Calculated properties

1. the gas-phase dissociative electron attachment e⁻ + MnI(CO)2 → MnI(CO)⁻ + CO: CCSD(T)//ωB97X-D3(BJ) (remark: not checked against measurements) thermodynamic energy threshold E_thr at 0 K -0.71 eV
2. gas-phase dissociative ionization e⁻ + Al(Me-amd) → Al + Me-amd⁺ (rearranged) + 2 e⁻, Me-amd: N,N'-dimethylacetamidinato: CCSD(T)//ωB97X-D3(BJ) (remark: not checked against measurements) thermodynamic energy threshold E_thr at 0 K 12.65 eV
3. reaction ZrF3(NH2)(g) + e⁻ → ZrF3⁻(g) + NH2(g): B2GP-PLYP-D3(BJ)//ωB97X-D3(BJ) (remark: not checked against measurements) thermodynamic energy threshold E_thr at 0 K 3.34 eV
4. ZrCl2(OCH2CF3)⁻ formation by electron attachment to gas-phase ZrCl3(OCH2CF3) with loss of a neutral chlorine atom: PBE0-D3(BJ)//ωB97X-D3(BJ) (remark: not checked against measurements) thermodynamic energy threshold E_thr at 0 K 3.89 eV
5. the gas-phase dissociative electron attachment e⁻ + BBr3(OMe2) → BBr2(OMe2)⁻ (as loosely held pieces) + Br: CCSD(T)//ωB97X-D3(BJ) (remark: not checked against measurements) thermodynamic energy threshold E_thr at 0 K 2.86 eV
6. gas-phase dissociative electron attachment e⁻ + CoMe(CO)2 → Co(CO)2⁻ + CH3: PBE0-D3(BJ)//ωB97X-D3(BJ) (remark: not checked against measurements; a ground state's spin is unsure) thermodynamic energy threshold E_thr at 0 K 1.05 eV
7. ionizing collision of an electron with a free TaHCl3 molecule producing TaCl3 + H⁺ + 2e: r2SCAN-D4//ωB97X-D3(BJ) (remark: not checked against measurements; a ground state's spin is unsure) thermodynamic energy threshold E_thr at 0 K 16.41 eV
8. S⁺ + Pt + 2e⁻ channel in the electron ionization of gas-phase PtS: B2GP-PLYP-D3(BJ)//ωB97X-D3(BJ) (remark: not checked against measurements; includes a large, rough spin-orbit shift; a ground state's spin is unsure) thermodynamic energy threshold E_thr at 0 K 14.38 eV